cubic Y2O3 in Ia-3, vacancy of Y, charge +2, spin 3/2, on the Y site with 6 O at a mean 2.28 Å, about C2 symmetry, nucleus: Y with 6 O at 2.23 to 2.32 Å, 2.28 Å from the atom with the most spin, mean of 2 alike
functional: r2SCAN on HSE06 geometries
remark: the state is in doubt; the ground state is unsure; the isotropic part lacks core polarization
isotropic hyperfine constant a of yttrium-89: 1.91 MHz
anisotropic ⁸⁹Y hyperfine parameter b (A∥ = a + 2b): -0.33 MHz